Simulation summary

Compound & Symmetry & Case & Theory & Remark & A_iso(¹⁹⁹Hg) [MHz] & Anisotropic ¹⁹⁹Hg hyperfine constant b (A∥ = a + 2b) [MHz] \\
\hline
beta-Ga2O3 & C2/m & Hg on Ga's site, charge 0, spin 1/2, on the Ga site with 6 O at a mean 2.00 Å, about C1 symmetry, nucleus: Hg with 6 O at 2.10 to 2.40 Å, part of the defect and with the most spin & DD-PBE0 on HSE06 geometries & the isotropic part lacks core polarization & -2022 & -157 \\
monoclinic HfO2 & P21/c, no. 14 & mercury substitutional on hafnium (HgHf), charge -3, spin 1/2, about C1 symmetry, nucleus: Hg with 6 O at 2.28 to 2.59 Å, part of the defect and with the most spin & PBEsol on HSE06 geometries & this charge is never the stable one; the isotropic part lacks core polarization & 28230 & 10.8 \\